Calculated properties

We ran r2SCAN on r2SCAN+rVV10 geometries on a surface Hf atom (bonded to 7 O and H; 2.0 Å below the adsorbate-free surface's top heavy atom) beside intact adsorbed trisilylamine on hydroxylated monoclinic HfO₂(1̄11) surface (2.3 terminal OH/nm², 2.3 bridging OH/nm²) (coverage 0.76 per nm²) and found that its Bader charge of Hf (ground state) is 2.62 e and its Bader charge of Hf (with the core hole, counting its charge) is 2.72 e. We ran r2SCAN on F on O's site next to Si on Hf's site in HfZrO4 [Pc] (polar orthorhombic phase, Hf and Zr in alternate (001) planes, charge +1, on the O site with 2 Hf at 2.04 to 2.13 Å and 1 Zr at 2.17 Å) and found that its Bader charge of Hf (one atom 3.2 Å from the defect's centre) is 2.68 e, its Bader charge of O (one atom 3.3 Å from the defect's centre) is -1.31 e, its Bader charge of Zr (one atom 3.3 Å from the defect's centre) is 2.69 e, its Bader charge of O (one atom 3.4 Å from the defect's centre) is -1.34 e, its Bader charge of Zr (one atom 3.6 Å from the defect's centre) is 2.66 e and its Bader charge of O (one atom 3.9 Å from the defect's centre) is -1.34 e. We ran r2SCAN on the complex formed by a B dopant on a Si site and a Hf dopant on a Si site in alpha-quartz silica (charge -1, atom: Hf with 4 O at 1.89 to 1.95 Å, part of the defect) and found that its Bader charge of Hf (ground state) is 2.57 e. When a Hf atom (bonded to 4 O at 1.93 to 2.28 Å and 1 C at 2.38 Å; 2.5 Å into the monoclinic HfO2(001) from the electrode's outer plane) in a stack of (001)-oriented monoclinic HfO₂ between (001)-oriented TaC electrodes is calculated with r2SCAN (remark: one small model of the interface), the Bader charge of Hf (ground state) is 2.54 e and the gain of electrons on the atom with a core hole (in the bands within about 1 eV of the Fermi level) is 0.71.